Calculated properties

formula  space group  system  observed  functional  remark  result
K5PS  P4/mmm  -  -  r2SCAN  -  average volume per atom 32.1 Å3/atom
Mg₂CdZnO₄  I4̄2m, no. 121  under biaxial strain of +1.6% in the (001) plane  -  r2SCAN  -  unit-cell parameter a 4.784 angstrom; lattice parameter c 8.991 angstrom; mass density 4.688 g/cm3; mean nearest-neighbor separation 2.007 angstrom; shortest center-to-vertex distance in the Cd coordination polyhedron 2.191 angstrom; first-shell Cd bond distance (max.) 2.191 angstrom
Pb₅Hg₂S₆Se  Imm2, no. 44  -  -  PET-OMat-S (machine-learned potential)  -  enthalpy of formation -0.31 eV per atom
CuAlSnSe4  I-4  -  -  r2SCAN+D3(BJ)  -  computed smallest valence-to-conduction band gap at the same k-point 0.959 eV
K₂Na₂MgZn₃P₄  Fmm2, no. 42  -  -  GAM  -  lowest zone-center optical phonon frequency (negative if imaginary) 69.54 cm-1
MnZnSe2  R-3m  -  -  MACE-MPA-0 (machine-learned potential)  not the ground state  elastic stiffness constant C44 25.27 GPa; ν_VRH 0.326; isotropic aggregate VP 4.320 km s⁻¹; polycrystalline shear wave velocity 2.196 km s⁻¹; Debye temperature from elastic wave velocities 270.5 K
SrLaSbS  R3m, no. 160  -  -  TM  -  enthalpy of formation -1.68 eV per atom
Na2CaHfTe4  P2/m  -1.6% biaxial strain in the (001) plane  -  PET-OMAD-S (machine-learned potential)  -  elastic strain energy 2.956 meV atom⁻¹; half-trace of the in-plane stress tensor (compression negative) -0.998 GPa
Sc₂InYN₄  Cmmm, no. 65  -  -  PBEsol  doubtful  direction-averaged optical dielectric constant 10.23; directionally averaged long-wavelength refractive index 3.199
Cs₃Ag₃P₂  R3̄m, no. 166  -  -  BLYP  doubtful: it relaxed to a cell whose proportions differ from the given one's by over 8%  electron effective mass 0.33 m₀
Mo4AlGeC2  P-6m2  -  -  optPBE-vdW  -  density of states within about 0.2 eV of the Fermi energy 0.594 states/eV per atom
PdCuZn4  C2/m  -  -  HSE06  -  density of states within about 0.2 eV of the Fermi energy 0.225 states/eV per atom
palmierite-type Ba3Nb2O8  R-3m  -2.4% biaxial strain in the (0001) plane  -  r2SCAN  without LO-TO splitting  highest phonon wavenumber at q = 0 (without LO–TO splitting) 862 cm-1
Au₂AgIn₂Sn  P4̄m2, no. 115  -  -  HSE06  -  K0 70 GPa
LiAgSe  Cmme, no. 67  -  -  AM05  -  computed smallest valence-to-conduction band gap at the same k-point 2.274 eV
thortveitite-type indium germanate  -  -  band gap = 4.43 eV  HISS  -  computed smallest valence-to-conduction band gap at the same k-point 5.201 eV